Computed values

According to r2SCAN ΔSCF, the point defect Ti_Ga in CuAu-type InGaAs2 (In and Ga in alternate (001) planes (the real alloy is mostly random), charge +1, atom: Ga with 4 As at 2.46 to 2.51 Å, 4.2 Å from the defect) (remark: such values missed their lab check, which had only other elements; one k-point can split like atoms by about 0.3 eV) has an E_B(Ga 2p) − E_B(Ga 2p, perfect crystal) of 0.22 eV, an initial-state Ga 2p binding-energy shift with respect to the pristine crystal of 0.23 eV and a final-state term of the Ga 2p CLS (referenced to the defect-free bulk) of -0.01 eV.
According to LAK on r2SCAN geometries, an H atom (of a hydroxyl; nearest O at 0.995 and 1.76 Å; its O has Zn at 1.94 Å (which has 4 O), Zn at 1.95 Å (4 O), In at 2.56 Å (4 O)) at interstitial H (charge -1; as a hydroxyl; nearest metals Zn at 2.4 Å, Zn at 2.4 Å, Zn at 2.4 Å, Zn at 2.9 Å and Zn at 3.0 Å) in amorphous InGaZnO4 (a-InGaZnO4) (remark: such values missed their lab check, which had only other elements; a learned potential made the glass; metals trap two of the electrons, and in HSE06 such forms are almost never as stable as charge +1; includes a lasting rearrangement of the glass) has a ²H quadrupole coupling C_Q (eQV_zz/h) of 0.203 MHz and an electric field gradient asymmetry parameter of 0.03.